Calculated properties

At the r²SCAN+rVV10 level, orthorhombic Tl2Cu2GeTe4 [Fmm2] shows a D(EF) of 0.018 per eV per atom. At the r²SCAN level, YAu11Ga [C2/m] shows a D(EF) of 0.32 per eV per atom. According to r²SCAN+U, cubic YZn3Mn4O12 [Im-3] has a D(EF) of 0.10 per eV per atom. According to r²SCAN, orthorhombic AgZn6Ga2 [Immm] has a D(EF) of 0.21 per eV per atom. At the r²SCAN level, trigonal BiAlTaO6 [P312] shows a D(EF) of 0.31 per eV per atom. According to r²SCAN, CaAu7Zn5 [Imm2] has a D(EF) of 0.29 per eV per atom. According to r²SCAN, Nb4AuC2Se [P-6m2] has a D(EF) of 0.46 per eV per atom. According to r²SCAN, orthorhombic Li4SrYb2P4 [Immm] has a D(EF) of 0.52 per eV per atom.